Calculated properties

- gaseous Sb(NHMe)3, name: tris(methylamido)antimony: G0W0@ωB97X-D3(BJ)//ωB97X-D3(BJ) binding energy of occupied level 1, counted from the highest, with levels of like energy grouped 8.3 eV
- gaseous Co2(CO)8, name: dicobalt octacarbonyl: G0W0@ωB97X-D3(BJ)//ωB97X-D3(BJ) (remark: not checked against measurements) binding energy of occupied level 1, counted from the highest, with levels of like energy grouped 7.8 eV, binding energy of occupied level 2, counted from the highest, with levels of like energy grouped 8.2 eV, binding energy of occupied level 3, counted from the highest, with levels of like energy grouped 8.6 eV, binding energy of occupied level 4, counted from the highest, with levels of like energy grouped 9.5 eV, binding energy of occupied level 5, counted from the highest, with levels of like energy grouped 9.8 eV, binding energy of occupied level 6, counted from the highest, with levels of like energy grouped 10.0 eV
- gaseous TeBr4, name: tellurium tetrabromide: G0W0@ωB97X-D3(BJ)//ωB97X-D3(BJ) binding energy of occupied level 1, counted from the highest, with levels of like energy grouped 9.6 eV
- gaseous CaO, name: calcium monoxide: G0W0@ωB97X-D3(BJ)//ωB97X-D3(BJ) binding energy of occupied level 1, counted from the highest, with levels of like energy grouped 6.3 eV
- gaseous AlCl2(OtBu), name: (tert-butoxo)dichloroaluminium: G0W0@ωB97X-D3(BJ)//ωB97X-D3(BJ) binding energy of occupied level 1, counted from the highest, with levels of like energy grouped 10.9 eV
- gaseous CuCl(C2Me2), name: (2-butyne)chlorocopper: G0W0@ωB97X-D3(BJ)//ωB97X-D3(BJ) (remark: not checked against measurements) binding energy of occupied level 1, counted from the highest, with levels of like energy grouped 9.1 eV, binding energy of occupied level 2, counted from the highest, with levels of like energy grouped 9.4 eV, binding energy of occupied level 3, counted from the highest, with levels of like energy grouped 9.4 eV, binding energy of occupied level 4, counted from the highest, with levels of like energy grouped 10.3 eV, binding energy of occupied level 5, counted from the highest, with levels of like energy grouped 10.4 eV, binding energy of occupied level 6, counted from the highest, with levels of like energy grouped 10.6 eV
- gaseous nHexNH2, name: hexylamine: G0W0@ωB97X-D3(BJ)//ωB97X-D3(BJ) binding energy of occupied level 1, counted from the highest, with levels of like energy grouped 9.6 eV, binding energy of occupied level 2, counted from the highest, with levels of like energy grouped 11.3 eV, binding energy of occupied level 3, counted from the highest, with levels of like energy grouped 11.8 eV, binding energy of occupied level 4, counted from the highest, with levels of like energy grouped 11.9 eV, binding energy of occupied level 5, counted from the highest, with levels of like energy grouped 12.4 eV, binding energy of occupied level 6, counted from the highest, with levels of like energy grouped 12.9 eV
- gaseous Ir(MeCp)(C2H4)2, name: bis(ethylene)(methylcyclopentadienyl)iridium: G0W0@ωB97X-D3(BJ)//ωB97X-D3(BJ) (remark: not checked against measurements) binding energy of occupied level 1, counted from the highest, with levels of like energy grouped 7.4 eV, binding energy of occupied level 2, counted from the highest, with levels of like energy grouped 7.7 eV, binding energy of occupied level 3, counted from the highest, with levels of like energy grouped 8.0 eV, binding energy of occupied level 4, counted from the highest, with levels of like energy grouped 8.9 eV, binding energy of occupied level 5, counted from the highest, with levels of like energy grouped 9.0 eV, binding energy of occupied level 6, counted from the highest, with levels of like energy grouped 10.3 eV
- gaseous ZrCl2Br, name: bromodichlorozirconium: G0W0@ωB97X-D3(BJ)//ωB97X-D3(BJ) (remark: not checked against measurements) binding energy of occupied level 1, counted from the highest, with levels of like energy grouped 8.1 eV, binding energy of occupied level 2, counted from the highest, with levels of like energy grouped 11.4 eV, binding energy of occupied level 3, counted from the highest, with levels of like energy grouped 12.1 eV, binding energy of occupied level 4, counted from the highest, with levels of like energy grouped 12.3 eV, binding energy of occupied level 5, counted from the highest, with levels of like energy grouped 12.6 eV, binding energy of occupied level 6, counted from the highest, with levels of like energy grouped 12.9 eV
- gaseous Zr(NH2)3, name: triamidozirconium: G0W0@ωB97X-D3(BJ)//ωB97X-D3(BJ) (remark: not checked against measurements) binding energy of occupied level 1, counted from the highest, with levels of like energy grouped 5.7 eV, binding energy of occupied level 2, counted from the highest, with levels of like energy grouped 9.2 eV, binding energy of occupied level 3, counted from the highest, with levels of like energy grouped 9.7 eV, binding energy of occupied level 4, counted from the highest, with levels of like energy grouped 12.3 eV, binding energy of occupied level 5, counted from the highest, with levels of like energy grouped 13.1 eV, binding energy of occupied level 6, counted from the highest, with levels of like energy grouped 15.9 eV
- gaseous Mo(EtCp)H2, name: (ethylcyclopentadienyl)dihydridomolybdenum: G0W0@ωB97X-D3(BJ)//ωB97X-D3(BJ) (remark: not checked against measurements) binding energy of occupied level 1, counted from the highest, with levels of like energy grouped 7.7 eV, binding energy of occupied level 2, counted from the highest, with levels of like energy grouped 8.0 eV, binding energy of occupied level 3, counted from the highest, with levels of like energy grouped 8.5 eV, binding energy of occupied level 4, counted from the highest, with levels of like energy grouped 9.0 eV, binding energy of occupied level 5, counted from the highest, with levels of like energy grouped 9.4 eV, binding energy of occupied level 6, counted from the highest, with levels of like energy grouped 9.4 eV
- gaseous Sn(O2CH), name: (formato)tin: G0W0@ωB97X-D3(BJ)//ωB97X-D3(BJ) (remark: not checked against measurements) binding energy of occupied level 1, counted from the highest, with levels of like energy grouped 7.0 eV, binding energy of occupied level 2, counted from the highest, with levels of like energy grouped 10.5 eV, binding energy of occupied level 3, counted from the highest, with levels of like energy grouped 11.0 eV, binding energy of occupied level 4, counted from the highest, with levels of like energy grouped 11.8 eV, binding energy of occupied level 5, counted from the highest, with levels of like energy grouped 14.4 eV, binding energy of occupied level 6, counted from the highest, with levels of like energy grouped 14.9 eV
- gaseous ZrCl4(PMe3), name: tetrachloro(trimethylphosphine)zirconium: G0W0@ωB97X-D3(BJ)//ωB97X-D3(BJ) (remark: not checked against measurements) binding energy of occupied level 1, counted from the highest, with levels of like energy grouped 9.7 eV, binding energy of occupied level 2, counted from the highest, with levels of like energy grouped 11.0 eV, binding energy of occupied level 3, counted from the highest, with levels of like energy grouped 11.5 eV, binding energy of occupied level 4, counted from the highest, with levels of like energy grouped 12.0 eV, binding energy of occupied level 5, counted from the highest, with levels of like energy grouped 12.3 eV, binding energy of occupied level 6, counted from the highest, with levels of like energy grouped 12.6 eV
- gaseous SbO2, name: antimony dioxide: G0W0@ωB97X-D3(BJ)//ωB97X-D3(BJ) (remark: not checked against measurements) binding energy of occupied level 1, counted from the highest, with levels of like energy grouped 10.6 eV, binding energy of occupied level 2, counted from the highest, with levels of like energy grouped 11.2 eV, binding energy of occupied level 3, counted from the highest, with levels of like energy grouped 11.7 eV, binding energy of occupied level 4, counted from the highest, with levels of like energy grouped 11.8 eV, binding energy of occupied level 5, counted from the highest, with levels of like energy grouped 12.7 eV, binding energy of occupied level 6, counted from the highest, with levels of like energy grouped 13.3 eV
- gaseous RhI, name: rhodium monoiodide: G0W0@ωB97X-D3(BJ)//ωB97X-D3(BJ) (remark: not checked against measurements) binding energy of occupied level 1, counted from the highest, with levels of like energy grouped 8.4 eV, binding energy of occupied level 2, counted from the highest, with levels of like energy grouped 8.6 eV, binding energy of occupied level 3, counted from the highest, with levels of like energy grouped 9.3 eV, binding energy of occupied level 4, counted from the highest, with levels of like energy grouped 9.9 eV, binding energy of occupied level 5, counted from the highest, with levels of like energy grouped 10.3 eV, binding energy of occupied level 6, counted from the highest, with levels of like energy grouped 10.4 eV
- gaseous IrO2, name: iridium dioxide: G0W0@ωB97X-D3(BJ)//ωB97X-D3(BJ) (remark: not checked against measurements) binding energy of occupied level 1, counted from the highest, with levels of like energy grouped 10.8 eV, binding energy of occupied level 2, counted from the highest, with levels of like energy grouped 11.2 eV, binding energy of occupied level 3, counted from the highest, with levels of like energy grouped 11.9 eV, binding energy of occupied level 4, counted from the highest, with levels of like energy grouped 12.6 eV, binding energy of occupied level 5, counted from the highest, with levels of like energy grouped 12.8 eV, binding energy of occupied level 6, counted from the highest, with levels of like energy grouped 15.7 eV